Computed values

r2SCAN meta-GGA gives a copper substitutional on gold (site 1 of 3) in Ga3Au4MgCa2 in P-4m2 (1 in 16) an electronic DOS in a window of about ±0.4 eV centered on the Fermi energy of 0.440 states/eV per atom.
r2SCAN meta-GGA gives a germanium substitutional on tellurium in rock salt SnTe in Fm-3m (1 in 16) (remark: doubtful) a substitution energy of 1.72 eV.
DFT (PBEsol) predicts that a niobium substitutional on platinum in PtN2 in Pa-3 (1 in 8) has a net spin magnetic moment per cell of 0.999 Bohr magnetons and a largest local spin magnetic moment μ_spin of 0.635 Bohr magnetons.
DFT (PBEsol) gives Th2NBiO in I-4m2 (remark: without LO-TO splitting) a highest Γ-point phonon frequency of 478 cm⁻¹.
r2SCAN+SOC gives La2Pd2SiAs in P-6m2 an electronic DOS in a window of about ±0.2 eV centered on the Fermi energy of 0.492 states/eV per atom.
PBEsol+SOC predicts that Re substituting for In in InN in F-43m (1 in 16) (remark: doubtful: the moment doesn't fit the electron count, so bands are partly filled on this k-mesh) has a net spin magnetic moment per cell of 1.004 Bohr magnetons, a largest local spin magnetic moment μ_spin of 0.738 Bohr magnetons and a maximum absolute local orbital moment of 0.079 Bohr magnetons.
PBEsol+DMFT gives MnB2GeO6 in R-3 a largest local d moment surviving at long times in the paramagnet of 4.875 Bohr magnetons and a largest equal-time local magnetic moment of any d shell of 4.888 Bohr magnetons.
r2SCAN meta-GGA predicts that a lanthanum substitutional on yttrium (next to 2 Pt, 1 S and 3 Se) in PtY4Se2S in P2/m (1 in 16) has a unit-cell edge length a of 7.118 Å, a b-axis lattice constant of 3.997 Å, a c-axis length of 7.165 Å, an average distance from the dopant site to its 6 nearest neighbors of 2.948 Å and a per-atom volume change ΔV/V0 of 1.093 %.
DFT (PBEsol) gives an arsenic substitutional on copper in NiAs-type CuSn (6.25% As) an electronic DOS in a window of about ±0.4 eV centered on the Fermi energy of 0.355 states/eV per atom.
HSEsol gives a phosphorus substitutional on silicon (site 2 of 6) in GeSi3C3Sn in P3m1 (16.7% P) an electronic DOS in a window of about ±0.4 eV centered on the Fermi energy of 0.103 states/eV per atom.
MACE-MPA-0 (machine-learned potential) gives In6Sn7 in R-3m a cell volume per atom of 29.0 A^3/atom.
BEEF-vdW gives the (10-10) AgZr2Sc6 surface in P-62m (7.3 Å film) an electronic DOS in a window of about ±0.2 eV centered on the Fermi energy of 1.750 states/eV per atom.
DFT-LDA predicts that a (110) film of Ti2TaBi (about 12 Å thick, with Sb for the outermost Bi) has an electronic DOS in a window of about ±0.2 eV centered on the Fermi energy of 0.868 states/eV per atom.
N12 predicts that Pd substituting for Ni (9-fold site) in Hf2TiPt2Ni2As4 in Pm (1 in 6) (remark: doubtful: it includes the strain energy of another functional's geometry) has a substitution energy of 0.29 eV.
TM predicts that SnW3V2 in Cmmm (remark: doubtful: it includes the strain energy of another functional's geometry) has an energy relative to the composition-weighted average of V5Sn and W5Sn in their Cmmm forms of 29.09 meV/atom.
SevenNet-l3i5 (machine-learned potential) gives AgGaSe2O8 in C2/m a G_Hill of 18.80 GPa, an isotropic Young's modulus in the Voigt–Reuss–Hill (VRH) scheme of 47.64 GPa, a VRH Poisson's ratio of 0.267, a longitudinal sound speed in the polycrystalline material of 3.687 km s⁻¹, a transverse acoustic velocity vT in polycrystalline form of 2.079 km s⁻¹ and a θD^el of 280.8 K.
HSE06 hybrid DFT predicts that the (100) Pt5Rh surface in Cmmm (9.7 Å film) has a work function Φ of 5.68 eV.
vdW-DF2 predicts that a (001)-oriented film of In2Mg2Ca3 (about 10 Å thick (on the ordered crystal's own axes), with Li for the outermost Ca) has an electronic DOS in a window of about ±0.2 eV centered on the Fermi energy of 0.679 states/eV per atom.
r2SCAN meta-GGA predicts that C substituting for N (site 1 of 4) in Sc6AlN7 in R-3m (4.76% C) has a unit-cell edge length a of 3.147 Å, a c-axis length of 53.84 Å, an average distance from the dopant site to its 6 nearest neighbors of 2.258 Å and a per-atom volume change ΔV/V0 of 0.597 %.
AM05 gives neutral interstitial yttrium in CuAuPdY3Mg3 in P3 (27-atom cell, from the pure elements) (remark: doubtful: it includes the strain energy of another functional's geometry) a formation energy E_f of 2.68 eV.
DFT (PBEsol) gives the (001) scheelite-type VGdO4 surface (11.3 Å film) a mean distance to the closest neighbouring atom of 1.816 Å, a vertical distance between the film's topmost and bottommost nuclei of 10.22 Å and a min. internuclear distance of 1.688 Å.
DFT (PBEsol) predicts that the (11-20) AlZn3 surface in R-3m (4.2 Å film) has a work function Φ of 4.34 eV.
MACE-MPA-0 (machine-learned potential) predicts that the (100) AgPd2Ca2 surface in Immm (8.9 Å film) has a γ_surf of 0.82 J m⁻².
DFT-LDA gives CdLiRbTe2 in I-4m2 an electron band mass of 0.15 m_e.
DFT-LDA predicts that RuCr3V2Mn2 in Pmmm has a total magnetic moment per atom of 0.19 Bohr magnetons per atom.
HLE17 predicts that zinc-blende GaN in F-43m has a photon energy at which the absorption coefficient reaches 10 μm⁻¹ of 3.859 eV, a reflectivity R(λ = 589 nm) of 17.05 %, an index of refraction at 589 nm of 2.406, an absorption index k at 589 nm of 0.002, an index of refraction at 193 nm of 2.728 and an absorption index k at 193 nm of 0.901. Measurements on it find a refractive index of 2.5 (zincblende, at 413 nm).
PET-OMat-S (machine-learned potential) predicts that CrFeIr6 in Pmma (remark: not the ground state) has an enthalpy of formation of -0.14 eV atom⁻¹.
vdW-DF3-opt2 gives the (001) In2NiCa surface in Cmcm (15.0 Å film) a work function Φ of 4.24 eV.
r2SCAN0 gives neutral interstitial cesium in HfCu3Cs2F12 in R-3m (36-atom cell) (remark: not the ground state; doubtful) a calculated largest gap near EF of 3.760 eV.
DFT (PBEsol) gives a neutral cadmium-on-tin antisite in SnCd2SiO6 in R3 (40-atom cell, from the pure elements) a formation energy E_f of 4.70 eV.
r2SCAN meta-GGA predicts that the (001) Zr3As2 surface in Pnma (10.1 Å film) has a mean distance to the closest neighbouring atom of 2.714 Å, a vertical distance between the film's topmost and bottommost nuclei of 8.837 Å and a min. internuclear distance of 2.665 Å.
DFT (PBEsol) gives the (010) Co2Mn surface in Cmcm (12.7 Å film) a work function Φ of 5.14 eV.